* Co4 Ni2 Pt3 [C2/m]: PBEsol excess enthalpy over a mechanical mixture of P-3m1 Ni2Pt and P-3m1 Co2Pt -6.715 meV per atom, Poisson's ratio (Hill) 0.295, speed of sound (longitudinal, polycrystalline) 5.365 km s⁻¹, polycrystalline shear wave velocity 2.892 km s⁻¹, θD from elastic constants 416.2 K